Computed values

When perovskite-type Mn4C (Pm-3m) (uniaxially strained by +3.6% along [001]) is calculated with r²SCAN, the net magnetic moment is 2.56 μB per atom. When ZrTi4Co (P4/mmm) is calculated with r2SCAN+rVV10, the net magnetic moment is 0.07 μB per atom. We ran AM05 on Rb2MnFeC6N6 (Fm-3m) (uniaxially strained by -0.5% along [111]) and found that its net magnetic moment is 0.06 μB per atom. When CsAuMnTe2 (Cmme) (up-up-down spin configuration) is calculated with GGA-PBEsol, the net magnetic moment is 0.33 μB per atom.